Calculations on B20 RuGe in P2₁3 with Boltzmann equation in r²SCAN+rVV10 yield an off-diagonal share of the phonon thermal conductivity at 300 K (r2SCAN including dispersion interactions) of 1.70 %, a κL anisotropy (max/min) at 300 K from the r²SCAN phonon BTE of 1.00, a lattice thermal conductivity along the least conductive direction at 300 K (BTE, r2SCAN) of 9.19 W m-1 K-1, a mean fractional phonon linewidth ⟨Γ/ω⟩ at T = 300 K from vdW-corrected r²SCAN of 0.7 % and an orientation-averaged phonon thermal conductivity at 300 K from r²SCAN Boltzmann transport calculations of 9.19 W m-1 K-1. Calculations on monoclinic Cu₂HgSiTe₃S in Cm with Boltzmann equation in r²SCAN+rVV10 yield an off-diagonal share of the phonon thermal conductivity at 300 K (r2SCAN including dispersion interactions) of 5.97 %, a κL anisotropy (max/min) at 300 K from the r²SCAN phonon BTE of 1.48, a lattice thermal conductivity along the least conductive direction at 300 K (BTE, r2SCAN) of 1.00 W m-1 K-1, a mean fractional phonon linewidth ⟨Γ/ω⟩ at T = 300 K from vdW-corrected r²SCAN of 3.6 % and an orientation-averaged phonon thermal conductivity at 300 K from r²SCAN Boltzmann transport calculations of 1.28 W m-1 K-1. Calculations on GaAlSb2 in R3m with Boltzmann equation in r²SCAN+rVV10 yield an off-diagonal share of the phonon thermal conductivity at 300 K (r2SCAN including dispersion interactions) of 0.13 %, a κL anisotropy (max/min) at 300 K from the r²SCAN phonon BTE of 1.08, a lattice thermal conductivity along the least conductive direction at 300 K (BTE, r2SCAN) of 38.12 W m-1 K-1, a mean fractional phonon linewidth ⟨Γ/ω⟩ at T = 300 K from vdW-corrected r²SCAN of 0.4 % and an orientation-averaged phonon thermal conductivity at 300 K from r²SCAN Boltzmann transport calculations of 40.16 W m-1 K-1. With Boltzmann equation in r²SCAN+rVV10, we obtain for Ge2Te3 in P-31m an off-diagonal share of the phonon thermal conductivity at 300 K (r2SCAN including dispersion interactions) of 6.13 % and a mean fractional phonon linewidth ⟨Γ/ω⟩ at T = 300 K from vdW-corrected r²SCAN of 2.6 %. Calculations on monoclinic Mg₃Te₂Se in Cc with Boltzmann equation in r²SCAN+rVV10 yield an off-diagonal share of the phonon thermal conductivity at 300 K (r2SCAN including dispersion interactions) of 1.20 %, a κL anisotropy (max/min) at 300 K from the r²SCAN phonon BTE of 1.15, a lattice thermal conductivity along the least conductive direction at 300 K (BTE, r2SCAN) of 7.85 W m-1 K-1, a mean fractional phonon linewidth ⟨Γ/ω⟩ at T = 300 K from vdW-corrected r²SCAN of 0.8 % and an orientation-averaged phonon thermal conductivity at 300 K from r²SCAN Boltzmann transport calculations of 8.56 W m-1 K-1. Calculations on Ba3(BO3)As in P63/mmc with Boltzmann equation in r²SCAN+rVV10 yield an off-diagonal share of the phonon thermal conductivity at 300 K (r2SCAN including dispersion interactions) of 6.83 %, a κL anisotropy (max/min) at 300 K from the r²SCAN phonon BTE of 1.37, a lattice thermal conductivity along the least conductive direction at 300 K (BTE, r2SCAN) of 1.53 W m-1 K-1, a mean fractional phonon linewidth ⟨Γ/ω⟩ at T = 300 K from vdW-corrected r²SCAN of 3.1 % and an orientation-averaged phonon thermal conductivity at 300 K from r²SCAN Boltzmann transport calculations of 1.91 W m-1 K-1. With Boltzmann equation in r²SCAN+rVV10, we obtain for chalcopyrite AgAlS₂ an off-diagonal share of the phonon thermal conductivity at 300 K (r2SCAN including dispersion interactions) of 15.6 %, a κL anisotropy (max/min) at 300 K from the r²SCAN phonon BTE of 1.13, a lattice thermal conductivity along the least conductive direction at 300 K (BTE, r2SCAN) of 1.00 W m-1 K-1, a mean fractional phonon linewidth ⟨Γ/ω⟩ at T = 300 K from vdW-corrected r²SCAN of 4.2 % and an orientation-averaged phonon thermal conductivity at 300 K from r²SCAN Boltzmann transport calculations of 1.09 W m-1 K-1. With Boltzmann equation in r²SCAN+rVV10, we obtain for hexagonal Ca₃(BO₃)P in P6₃/mmc an off-diagonal share of the phonon thermal conductivity at 300 K (r2SCAN including dispersion interactions) of 8.17 %, a κL anisotropy (max/min) at 300 K from the r²SCAN phonon BTE of 1.14, a lattice thermal conductivity along the least conductive direction at 300 K (BTE, r2SCAN) of 3.63 W m-1 K-1, a mean fractional phonon linewidth ⟨Γ/ω⟩ at T = 300 K from vdW-corrected r²SCAN of 2.3 % and an orientation-averaged phonon thermal conductivity at 300 K from r²SCAN Boltzmann transport calculations of 3.80 W m-1 K-1. Calculations on monoclinic Ga₂Te₃ in Cc with Boltzmann equation in r²SCAN+rVV10 yield an off-diagonal share of the phonon thermal conductivity at 300 K (r2SCAN including dispersion interactions) of 1.86 %, a κL anisotropy (max/min) at 300 K from the r²SCAN phonon BTE of 1.44, a lattice thermal conductivity along the least conductive direction at 300 K (BTE, r2SCAN) of 2.60 W m-1 K-1, a mean fractional phonon linewidth ⟨Γ/ω⟩ at T = 300 K from vdW-corrected r²SCAN of 1.1 % and an orientation-averaged phonon thermal conductivity at 300 K from r²SCAN Boltzmann transport calculations of 3.24 W m-1 K-1. In the lab, Ga2Te3 (F-43m) shows a thermal conductivity of 0.5 W/(m K) (lowest value, nearly temperature independent). Calculations on tetragonal AgGa₃As₂Se₂ in P4̄m2 with Boltzmann equation in r²SCAN+rVV10 yield an off-diagonal share of the phonon thermal conductivity at 300 K (r2SCAN including dispersion interactions) of 5.38 %, a κL anisotropy (max/min) at 300 K from the r²SCAN phonon BTE of 3.53, a lattice thermal conductivity along the least conductive direction at 300 K (BTE, r2SCAN) of 0.85 W m-1 K-1, a mean fractional phonon linewidth ⟨Γ/ω⟩ at T = 300 K from vdW-corrected r²SCAN of 3.0 % and an orientation-averaged phonon thermal conductivity at 300 K from r²SCAN Boltzmann transport calculations of 2.29 W m-1 K-1. Calculations on Ba2CdTe3 in Pnma with Boltzmann equation in r²SCAN+rVV10 yield an off-diagonal share of the phonon thermal conductivity at 300 K (r2SCAN including dispersion interactions) of 13.86 %, a κL anisotropy (max/min) at 300 K from the r²SCAN phonon BTE of 1.70, a lattice thermal conductivity along the least conductive direction at 300 K (BTE, r2SCAN) of 0.80 W m-1 K-1, a mean fractional phonon linewidth ⟨Γ/ω⟩ at T = 300 K from vdW-corrected r²SCAN of 2.1 % and an orientation-averaged phonon thermal conductivity at 300 K from r²SCAN Boltzmann transport calculations of 1.04 W m-1 K-1. With Boltzmann equation in r²SCAN+rVV10, we obtain for monoclinic Li₂Ba₂ThS₅ in C2/m an off-diagonal share of the phonon thermal conductivity at 300 K (r2SCAN including dispersion interactions) of 5.55 %, a κL anisotropy (max/min) at 300 K from the r²SCAN phonon BTE of 2.80, a lattice thermal conductivity along the least conductive direction at 300 K (BTE, r2SCAN) of 1.28 W m-1 K-1, a mean fractional phonon linewidth ⟨Γ/ω⟩ at T = 300 K from vdW-corrected r²SCAN of 2.5 % and an orientation-averaged phonon thermal conductivity at 300 K from r²SCAN Boltzmann transport calculations of 2.27 W m-1 K-1. Calculations on orthorhombic Cs₂Cu₂TiTe₄ in C222 with Boltzmann equation in r²SCAN+rVV10 yield an off-diagonal share of the phonon thermal conductivity at 300 K (r2SCAN including dispersion interactions) of 5.07 %, a κL anisotropy (max/min) at 300 K from the r²SCAN phonon BTE of 1.46, a lattice thermal conductivity along the least conductive direction at 300 K (BTE, r2SCAN) of 1.07 W m-1 K-1, a mean fractional phonon linewidth ⟨Γ/ω⟩ at T = 300 K from vdW-corrected r²SCAN of 1.8 % and an orientation-averaged phonon thermal conductivity at 300 K from r²SCAN Boltzmann transport calculations of 1.36 W m-1 K-1. With Boltzmann equation in r²SCAN+rVV10, we obtain for tetragonal MgHg₂ZnSe₄ in I4̄ an off-diagonal share of the phonon thermal conductivity at 300 K (r2SCAN including dispersion interactions) of 18.38 %, a κL anisotropy (max/min) at 300 K from the r²SCAN phonon BTE of 1.15, a lattice thermal conductivity along the least conductive direction at 300 K (BTE, r2SCAN) of 0.58 W m-1 K-1, a mean fractional phonon linewidth ⟨Γ/ω⟩ at T = 300 K from vdW-corrected r²SCAN of 5.7 % and an orientation-averaged phonon thermal conductivity at 300 K from r²SCAN Boltzmann transport calculations of 0.60 W m-1 K-1. Calculations on tetragonal LaSnO in P4/nmm with Boltzmann equation in r²SCAN+rVV10 yield an off-diagonal share of the phonon thermal conductivity at 300 K (r2SCAN including dispersion interactions) of 3.02 % and a mean fractional phonon linewidth ⟨Γ/ω⟩ at T = 300 K from vdW-corrected r²SCAN of 4.1 %. With Boltzmann equation in r²SCAN+rVV10, we obtain for orthorhombic ScInS₃ in Cmc2₁ an off-diagonal share of the phonon thermal conductivity at 300 K (r2SCAN including dispersion interactions) of 2.24 %, a κL anisotropy (max/min) at 300 K from the r²SCAN phonon BTE of 6.01, a lattice thermal conductivity along the least conductive direction at 300 K (BTE, r2SCAN) of 1.39 W m-1 K-1, a mean fractional phonon linewidth ⟨Γ/ω⟩ at T = 300 K from vdW-corrected r²SCAN of 1.8 % and an orientation-averaged phonon thermal conductivity at 300 K from r²SCAN Boltzmann transport calculations of 5.23 W m-1 K-1. With Boltzmann equation in r²SCAN+rVV10, we obtain for CsDyCdTe3 in Cmcm an off-diagonal share of the phonon thermal conductivity at 300 K (r2SCAN including dispersion interactions) of 6.85 %, a κL anisotropy (max/min) at 300 K from the r²SCAN phonon BTE of 3.48, a lattice thermal conductivity along the least conductive direction at 300 K (BTE, r2SCAN) of 0.46 W m-1 K-1, a mean fractional phonon linewidth ⟨Γ/ω⟩ at T = 300 K from vdW-corrected r²SCAN of 2.1 % and an orientation-averaged phonon thermal conductivity at 300 K from r²SCAN Boltzmann transport calculations of 1.06 W m-1 K-1. Calculations on monoclinic Cu₂HgSiSe₃S in Cm with Boltzmann equation in r²SCAN+rVV10 yield an off-diagonal share of the phonon thermal conductivity at 300 K (r2SCAN including dispersion interactions) of 8.44 %, a κL anisotropy (max/min) at 300 K from the r²SCAN phonon BTE of 1.47, a lattice thermal conductivity along the least conductive direction at 300 K (BTE, r2SCAN) of 0.96 W m-1 K-1, a mean fractional phonon linewidth ⟨Γ/ω⟩ at T = 300 K from vdW-corrected r²SCAN of 4.0 % and an orientation-averaged phonon thermal conductivity at 300 K from r²SCAN Boltzmann transport calculations of 1.24 W m-1 K-1. With Boltzmann equation in r²SCAN+rVV10, we obtain for tetragonal Ag₂BeSiTe₄ in I4̄ an off-diagonal share of the phonon thermal conductivity at 300 K (r2SCAN including dispersion interactions) of 6.20 %, a κL anisotropy (max/min) at 300 K from the r²SCAN phonon BTE of 1.19, a lattice thermal conductivity along the least conductive direction at 300 K (BTE, r2SCAN) of 1.31 W m-1 K-1, a mean fractional phonon linewidth ⟨Γ/ω⟩ at T = 300 K from vdW-corrected r²SCAN of 2.7 % and an orientation-averaged phonon thermal conductivity at 300 K from r²SCAN Boltzmann transport calculations of 1.48 W m-1 K-1. Calculations on AgZnGaPo3 in Cm with Boltzmann equation in r²SCAN+rVV10 yield an off-diagonal share of the phonon thermal conductivity at 300 K (r2SCAN including dispersion interactions) of 6.08 % and a mean fractional phonon linewidth ⟨Γ/ω⟩ at T = 300 K from vdW-corrected r²SCAN of 3.8 %. With Boltzmann equation in r²SCAN+rVV10, we obtain for Ba3SbBO3 in P63/mmc an off-diagonal share of the phonon thermal conductivity at 300 K (r2SCAN including dispersion interactions) of 6.09 %, a κL anisotropy (max/min) at 300 K from the r²SCAN phonon BTE of 1.15, a lattice thermal conductivity along the least conductive direction at 300 K (BTE, r2SCAN) of 1.89 W m-1 K-1, a mean fractional phonon linewidth ⟨Γ/ω⟩ at T = 300 K from vdW-corrected r²SCAN of 3.0 % and an orientation-averaged phonon thermal conductivity at 300 K from r²SCAN Boltzmann transport calculations of 2.07 W m-1 K-1. Calculations on rhombohedral HgCdTe₂ in R3m with Boltzmann equation in r²SCAN+rVV10 yield an off-diagonal share of the phonon thermal conductivity at 300 K (r2SCAN including dispersion interactions) of 6.80 %, a κL anisotropy (max/min) at 300 K from the r²SCAN phonon BTE of 1.21, a lattice thermal conductivity along the least conductive direction at 300 K (BTE, r2SCAN) of 0.94 W m-1 K-1, a mean fractional phonon linewidth ⟨Γ/ω⟩ at T = 300 K from vdW-corrected r²SCAN of 5.6 % and an orientation-averaged phonon thermal conductivity at 300 K from r²SCAN Boltzmann transport calculations of 1.08 W m-1 K-1. With Boltzmann equation in r²SCAN+rVV10, we obtain for rhombohedral Sn₃GeTe₄ in R3m an off-diagonal share of the phonon thermal conductivity at 300 K (r2SCAN including dispersion interactions) of 7.50 %, a κL anisotropy (max/min) at 300 K from the r²SCAN phonon BTE of 1.05, a lattice thermal conductivity along the least conductive direction at 300 K (BTE, r2SCAN) of 1.96 W m-1 K-1, a mean fractional phonon linewidth ⟨Γ/ω⟩ at T = 300 K from vdW-corrected r²SCAN of 3.1 % and an orientation-averaged phonon thermal conductivity at 300 K from r²SCAN Boltzmann transport calculations of 2.02 W m-1 K-1. With Boltzmann equation in r²SCAN+rVV10, we obtain for monoclinic CsAgZrTe₃ in P2₁/m an off-diagonal share of the phonon thermal conductivity at 300 K (r2SCAN including dispersion interactions) of 11.75 %, a κL anisotropy (max/min) at 300 K from the r²SCAN phonon BTE of 3.63, a lattice thermal conductivity along the least conductive direction at 300 K (BTE, r2SCAN) of 0.42 W m-1 K-1, a mean fractional phonon linewidth ⟨Γ/ω⟩ at T = 300 K from vdW-corrected r²SCAN of 3.9 % and an orientation-averaged phonon thermal conductivity at 300 K from r²SCAN Boltzmann transport calculations of 0.93 W m-1 K-1. Calculations on monoclinic Bi₂ScS₄Br in C2/m with Boltzmann equation in r²SCAN+rVV10 yield an off-diagonal share of the phonon thermal conductivity at 300 K (r2SCAN including dispersion interactions) of 8.40 %, a κL anisotropy (max/min) at 300 K from the r²SCAN phonon BTE of 4.17, a lattice thermal conductivity along the least conductive direction at 300 K (BTE, r2SCAN) of 0.77 W m-1 K-1, a mean fractional phonon linewidth ⟨Γ/ω⟩ at T = 300 K from vdW-corrected r²SCAN of 2.5 % and an orientation-averaged phonon thermal conductivity at 300 K from r²SCAN Boltzmann transport calculations of 1.87 W m-1 K-1. With Boltzmann equation in r²SCAN+rVV10, we obtain for monoclinic Cu₂CdGeTeSe₃ in Cm an off-diagonal share of the phonon thermal conductivity at 300 K (r2SCAN including dispersion interactions) of 2.69 %, a κL anisotropy (max/min) at 300 K from the r²SCAN phonon BTE of 1.22, a lattice thermal conductivity along the least conductive direction at 300 K (BTE, r2SCAN) of 3.30 W m-1 K-1, a mean fractional phonon linewidth ⟨Γ/ω⟩ at T = 300 K from vdW-corrected r²SCAN of 3.2 % and an orientation-averaged phonon thermal conductivity at 300 K from r²SCAN Boltzmann transport calculations of 3.74 W m-1 K-1. Calculations on monoclinic Ba₂Ag₂Te₃ in C2/m with Boltzmann equation in r²SCAN+rVV10 yield an off-diagonal share of the phonon thermal conductivity at 300 K (r2SCAN including dispersion interactions) of 30.34 %, a κL anisotropy (max/min) at 300 K from the r²SCAN phonon BTE of 1.26, a lattice thermal conductivity along the least conductive direction at 300 K (BTE, r2SCAN) of 0.45 W m-1 K-1, a mean fractional phonon linewidth ⟨Γ/ω⟩ at T = 300 K from vdW-corrected r²SCAN of 7.8 % and an orientation-averaged phonon thermal conductivity at 300 K from r²SCAN Boltzmann transport calculations of 0.51 W m-1 K-1. Calculations on stannite Cu2ZnGeS4 in I-42m with Boltzmann equation in r²SCAN+rVV10 yield an off-diagonal share of the phonon thermal conductivity at 300 K (r2SCAN including dispersion interactions) of 1.41 %, a κL anisotropy (max/min) at 300 K from the r²SCAN phonon BTE of 1.15, a lattice thermal conductivity along the least conductive direction at 300 K (BTE, r2SCAN) of 9.32 W m-1 K-1, a mean fractional phonon linewidth ⟨Γ/ω⟩ at T = 300 K from vdW-corrected r²SCAN of 2.0 % and an orientation-averaged phonon thermal conductivity at 300 K from r²SCAN Boltzmann transport calculations of 10.28 W m-1 K-1. Calculations on monoclinic LiMn₃Cl₈ in C2/m with Boltzmann equation in r²SCAN+rVV10 yield an off-diagonal share of the phonon thermal conductivity at 300 K (r2SCAN including dispersion interactions) of 17.6 % and a mean fractional phonon linewidth ⟨Γ/ω⟩ at T = 300 K from vdW-corrected r²SCAN of 7.0 %. With Boltzmann equation in r²SCAN+rVV10, we obtain for monoclinic Cu₂CdGeTe₂S₂ in C2 an off-diagonal share of the phonon thermal conductivity at 300 K (r2SCAN including dispersion interactions) of 1.93 %, a κL anisotropy (max/min) at 300 K from the r²SCAN phonon BTE of 1.18, a lattice thermal conductivity along the least conductive direction at 300 K (BTE, r2SCAN) of 3.59 W m-1 K-1, a mean fractional phonon linewidth ⟨Γ/ω⟩ at T = 300 K from vdW-corrected r²SCAN of 2.1 % and an orientation-averaged phonon thermal conductivity at 300 K from r²SCAN Boltzmann transport calculations of 4.00 W m-1 K-1.